DFT results

## Ti<sub>6</sub>ZrSb<sub>6</sub> (P6/mmm)
r2SCAN meta-GGA results
elastic constant C<sub>11</sub>: 206 GPa
elastic constant C<sub>12</sub>: 58.8 GPa
elastic constant C<sub>13</sub>: 50.9 GPa
elastic constant C<sub>33</sub>: 211 GPa
elastic constant C<sub>44</sub>: 62.6 GPa

## Ga<sub>4</sub>Au<sub>5</sub>Ba<sub>2</sub> (Fmmm)
r2SCAN meta-GGA results
average Bader volume of Ba: 27.8 Å³
average Bader volume of Au: 26.2 Å³
average Bader volume of Ga: 17.3 Å³

## Mn6NiGaN2 (Fm-3m)
r²SCAN + spin-orbit coupling results
μ₀M_spin: 2.04 T

## In<sub>3</sub>ZnY<sub>4</sub> (P4/mmm)
r2SCAN meta-GGA results
ε′(633 nm): -1.5
imaginary dielectric function ε<sub>2</sub>(633 nm): 24

## AgNiZr<sub>4</sub> (P4/mcc)
r2SCAN meta-GGA results
mean net atomic charge of Zr from Bader analysis: 0.72 e
mean net atomic charge of Ni from Bader analysis: -1.65 e
mean net atomic charge of Ag from Bader analysis: -1.25 e

## Pt3SnBi2 (Cmcm)
r2SCAN meta-GGA results
mean net atomic charge of Pt from Bader analysis: -0.77 e
mean net atomic charge of Sn from Bader analysis: 0.93 e
mean net atomic charge of Bi from Bader analysis: 0.69 e

## InBi<sub>3</sub>S<sub>6</sub> (P2<sub>1</sub>/m)
r²SCAN+rVV10 shifted to the HSE06 gap results
index of refraction at 589 nm along a principal axis tilted 34° from a: 3.45
principal index of refraction at λ = 589 nm with vibration direction 31° from c: 3.65
refractive index at 589 nm for light polarized along b: 3.90

## Pa<sub>2</sub>PbO<sub>6</sub> (P-3m1)
r²SCAN + spin-orbit coupling results
valence-band spin-splitting energy: 0.00 meV
k-linear spin-splitting coefficient of the valence band: 0.00 eV Å
energy separation of the spin-split conduction bands: 0.00 meV
SOC-induced spin-splitting parameter α (conduction band): 0.00 eV Å

## C<sub>38</sub>H<sub>34</sub>N<sub>6</sub>O<sub>2</sub> (P-1)
HSE06 hybrid DFT results
theoretical electronic band gap: 0.90 eV

## RhScBi<sub>2</sub>O<sub>6</sub> (P2<sub>1</sub>/c)
r2SCAN meta-GGA results
formation energy: -1.80 eV per atom

## NiMg<sub>2</sub>LaCa (P4/mmm)
r2SCAN meta-GGA results
reflectivity for light of wavelength 450 nm: 50 %
reflectivity for light of wavelength 550 nm: 50 %
reflectivity for light of wavelength 633 nm: 49 %
reflectivity for light of wavelength 650 nm: 49 %

## MgHf5 (P-62m)
r2SCAN meta-GGA results
formation energy: 0.07 eV per atom